Calculated properties

When one Re atom on free-standing monolayer h-BN with a six-atom hole (one ring) is calculated with r²SCAN+rVV10 (remark: this method missed its lab check), the formation energy at the most stable site, referenced to bulk Re is 1.47 eV and the lowest-energy-site energy with respect to an adatom on the pristine monolayer is -6.26 eV.
When lone rhenium adatom on suspended monolayer graphene with a carbon monovacancy is calculated with r²SCAN+rVV10 (remark: this method missed its lab check), the formation energy at the most stable site, referenced to bulk Re is -0.17 eV, the ΔE$_{TS}$ for passing through the sheet (ref. bulk Re) is 3.50 eV, the lowest-energy-site energy with respect to an adatom on the pristine monolayer is -7.97 eV and the transition-state energy for passing through the sheet, relative to an adatom on the pristine sheet is -4.29 eV.
When single Re atom on freestanding pristine monolayer 1H-WSe$_2$ is calculated with r²SCAN+rVV10 (remark: this method missed its lab check; a lower state that displaces an atom of the sheet isn't counted), the formation energy at the most stable site, referenced to bulk Re is 5.98 eV.